crystal  space group  case  measured  functional  remark  result
orthorhombic LiPbClF2  Cmcm  -  -  DFT (r2SCAN)  -  m*_DOS (electrons) 1.2 m_e; effective density of states for electrons at T = 300 K 3.2e+19 per cm³; splitting between the lowest and second-lowest conduction bands 0.37 eV; mh* 2.7 m_e; density of states effective mass of holes 12 m_e; NV (300 K) 9.8e+20 per cm³
orthorhombic Hf8NiIr3  C222  Mössbauer hyperfine parameters of 193Ir  -  DFT (r2SCAN)  -  mean isomer shift δ with respect to metallic iridium 2.42 mm/s
cubic copper(I) hexafluoroarsenate (CuAsF6)  Fm-3m  -  -  DFT (r2SCAN)  -  G 14.4 GPa; Young modulus 39.9 GPa; Poisson's ratio ν 0.38; density 3.56 g/cm^3; bulk modulus under hydrostatic loading 57.1 GPa; universal anisotropy factor AU 1.6
CaRh3O4  Pm-3n  -  -  DFT (r2SCAN)  metallic, and in good metals electrons carry most of the heat  ratio of bulk modulus to shear modulus 2.95; longitudinal sound velocity vL 6.44 km/s; vt 3.11 km/s; mean sound velocity vm 3.50 km/s; T_Debye 461 K; minimum lattice thermal conductivity κ_min 1.4 W/(m K)
Ni5AlB2  Immm  -  -  DFT (r2SCAN)  -  imaginary part of the dielectric constant due to interband transitions at 0.5 eV 88; imaginary part of the dielectric constant due to interband transitions at 0.75 eV 51; imaginary part of the dielectric constant due to interband transitions at 1 eV 39; imaginary part of the dielectric constant due to interband transitions at 1.25 eV 30; imaginary part of the dielectric constant due to interband transitions at 1.5 eV 27; imaginary part of the dielectric constant due to interband transitions at 2 eV 15
BaCrO4  I41/a  -  BaCrO4 (hashemite, Pnma): refractive index = 1.96 (at 589 nm, orthorhombic)  r2SCAN shifted to the HSE06 gap  -  refractive index at 589 nm (E ⊥ c) 2.12; index of refraction for c-polarized light (589 nm) 2.08
monoclinic Tl3Pu2TiS6  C2/m  -  -  DFT (r2SCAN)  -  magnetic moment on the plutonium atom 4.74 μB; magnetic moment on the titanium atom 0.79 μB
hexagonal AuNbS2  P63/mmc  -  -  DFT (r2SCAN)  -  CIELAB lightness L* 68; CIE 1976 a* coordinate 0.00; CIELAB yellow-blue coordinate b* 6; C*ab 6
Cu2Sc2Ge4O13  P21/m  -  -  r2SCAN+U  -  Ge–O nearest-neighbor distance 1.72 Å; Cu–O nearest-neighbor distance 1.93 Å; Sc–O nearest-neighbor distance 2.07 Å
monoclinic K5BiO5  C2/c  -  -  DFT (r2SCAN)  -  electron band mass 0.62 m_e
orthorhombic BaSr2ThSe7  Imm2  -  -  r2SCAN+rVV10  -  Ba 5p orbital occupancy per atom 6.0; occupied Ba 5p band center relative to the valence band maximum -12.03 eV; Th 6d orbital occupancy per atom 2.4; Th 5f orbital occupancy per atom 0.7; occupied Th 5f band center relative to the valence band maximum -1.09 eV; Se 4p orbital occupancy per atom 4.8
monoclinic Na3Ag4F8  C2/m  -  -  hybrid DFT (HSE06)  -  max. abs. magnetic moment per Ag atom (within atomic spheres) 0.50 μB